According to DFT-r2SCAN, the (101) Al<sub>2</sub>GaZnSiN<sub>5</sub> surface (#4) has an E<sub>vac</sub> − E<sub>VBM</sub> of 5.34 eV.

At the DFT-HSE06 level, InCuTeS (#24) shows a calculated direct band gap of 0.81 eV and a bandgap calculated with spin–orbit coupling (SOC) of 0.68 eV.

At the DFT-r2SCAN level, Ir<sub>3</sub>YB (#221) shows a calculated density of 15.17 g/cc, an atomization energy per atom of 7.03 eV/atom and a total density of states (TDOS) at E<sub>F</sub> of 0.47 per eV per atom.

At the DFT-r2SCAN level, Ga<sub>2</sub>SiO<sub>4</sub>F<sub>2</sub> (#62) shows a ΔH<sub>f</sub> of -2.65 eV/atom.

At the DFT-HSE06 level, NiMgSiO<sub>4</sub> (#74) shows a magnetic moment of 0.00 Bohr magnetons per atom.

At the PBEsol, with faces that a learned potential relaxed and DFT didn't level, TiW3 (Fm-3m) shows a formation energy of a 5 nm nanoparticle from MLIP-relaxed slabs (no DFT relaxation) of 0.359 eV/atom.

At the DFT-r2SCAN level, BaTlI<sub>3</sub> (#63) shows a magnetic moment of 0.00 Bohr magnetons per atom.

At the r²SCAN+rVV10 level, selenium dioxide (#19) shows a calculated density of 4.26 g/cc and an atomization energy per atom of 3.53 eV/atom. As measured, SeO2 (downeyite, P42/mbc) has a density of 4.161 g/cm³ (X-ray).

According to DFT-r2SCAN, Pt<sub>2</sub>Ru<sub>3</sub>Ti<sub>3</sub> (#10) has a magnetic moment of 0.00 Bohr magnetons per atom.

At the DFT-r2SCAN level, H in an interstitial position in Mg<sub>23</sub>Er<sub>6</sub> (#225) (remark: 4f moments left out) shows a change in total magnetic moment of the cell on adding one H atom of 0.00 μB.

At the DFT-r2SCAN level, La2Hf3O9 (P-3c1) shows a calculated density of 7.90 g/cc, a ΔE vs. competing phases of 87 meV atom⁻¹ and an atomization energy per atom of 7.50 eV/atom.

According to DFT-r2SCAN, the (104) PdRhLaSi<sub>2</sub> surface (#119) has a surface energy per unit area of 1.27 J m-2.

According to derived from HSE06, and from the study of self-trapping (r²SCAN+rVV10, with the carrier's self-interaction removed), with any spin-orbit correction, BeV2Si21O48 (C2) has a calculated energy gap, corrected for any spin-orbit coupling, minus the depth of the self-trapped hole (STH) state measured from the VBM of 1.88 eV.

According to DFT-HSE06, VCr<sub>2</sub>BO<sub>6</sub> (#14) has a calculated direct band gap of 3.12 eV.

At the HSE06, as a correction to r²SCAN+rVV10 level, the (001) InCdLiS<sub>3</sub> surface (#12) shows a HSE06 E<sub>vac</sub> − E<sub>VBM</sub> at the most stable surface of 7.07 eV and an electron affinity (EA) from the HSE06 hybrid functional of 4.65 eV.

At the r²SCAN+U level, Ce7Ni2O16 (Cmmm) shows an average volume per atom of 13.0 Å3/atom.